First-principles data

1. trigonal Ba3 La1 O9 Sb2 (P-3m1, No. 164): DFT (r2SCAN) V/N 16 Å³/atom